Nb2S (space group C2/m, #12), N_S defect (site 1 of 2), 1/12 substitution | DFT-HSE06 (remark: doubtful: it includes the strain energy of another functional's geometry) | substitutional energy: 1.67 eV
CoHfSi (space group Pnma, #62), Al_Co defect, 1/8 substitution | SevenNet-l3i5 (machine-learned potential) | substitutional energy: 0.78 eV
Al3NiPt (space group P3m1, #156), Fe_Pt defect, 1/6 substitution | DFT-PBEsol | substitutional energy: 1.98 eV
Au12Ba (space group C2/m, #12), Cd_Au defect (site 2 of 3), 1/24 substitution | DFT-r2SCAN | substitutional energy: -0.52 eV
ScY3O6 (space group R-3, #148), Al_Sc defect (site 1 of 2), 1/4 substitution | DFT-r2SCAN | substitutional energy: 1.54 eV
AlB2-type YB2 (space group P6/mmm), Na substituting for Y, 1 in 8 | r²SCAN+D3(BJ)-ATM+SOC | substitutional energy: 2.98 eV
Co7Y3Si2 (space group C2/m, #12), Al_Si defect, 1/6 substitution | r²SCAN+rVV10 (remark: doubtful: it includes the strain energy of another functional's geometry) | substitutional energy: 0.57 eV
GaTi2N (space group P6_3/mmc, #194), Mo_Ti defect, 1/16 substitution | PET-OMat-S (machine-learned potential) | substitutional energy: 1.63 eV
Ca3WO6 (tricalcium tungstate) (space group R-3, #148), vanadium replacing W (site 1 of 2), 1/4 substitution | DFT-r2SCAN (remark: doubtful) | substitutional energy: 2.73 eV
Na3AlF6 (space group P21/c), Ge substituting for Al, 1 in 4 | DFT-r2SCAN (remark: doubtful: two programs disagree under PBEsol) | substitutional energy: 7.28 eV
NbCu2NdBa2O8 (space group P4/mmm, #123), Sr_Ba defect, 1/4 substitution | SevenNet-0 (machine-learned potential) | substitutional energy: 0.14 eV
GaIn2Ag3Se6 (space group C2, #5), Pb_In defect (site 1 of 3), 1/4 substitution | PET-OMat-S (machine-learned potential) | substitutional energy: 0.95 eV